HSE06 gives Tl2SeBr6 (I4/m) a computed lowest direct bandgap of 2.62 eV.